In2BP3 (Imm2) by rMS-RPBEl => energy of formation -0.1 eV per atom
Hf2Ti4CN5 (P3m1) by r2SCAN meta-GGA => energy of formation -1.8 eV per atom
KVI3 (P63/mmc) by r2SCAN meta-GGA (remark: not the ground state) => energy of formation -1.3 eV per atom
BeMn3Te4 (P3m1) by SevenNet-0 (machine-learned potential) (remark: not the ground state) => energy of formation -0.1 eV per atom
δ′-NbN (P63/mmc) by RPA@r2SCAN => energy of formation -1.2 eV per atom [experiment: NbN (phase not stated): formation enthalpy = -236.4 kJ/mol (298.15 K)]
Hf6Ag5Au (Cmm2) by vdW-DF-cx (remark: doubtful: it includes the strain energy of another functional's geometry) => energy of formation -0.2 eV per atom
Mg2HgZnTe4 (I-42m) by r2SCAN+rVV10 (remark: doubtful: it includes the strain energy of another functional's geometry) => energy of formation -0.7 eV per atom
Mn6N (P-31m) by DFT-LDA => energy of formation -0.3 eV per atom
Cs2TeO3 (P321) by DFT (PBEsol) => energy of formation -1.5 eV per atom
In5AlP4Bi2 (P3m1) by DFT (PBEsol) => energy of formation -0.1 eV per atom
Na2BaSrP2 (P-4m2) by DFT (PBEsol) => energy of formation -0.8 eV per atom
Ta3HfC4 (Pmmm) by DFT-LDA => energy of formation -0.8 eV per atom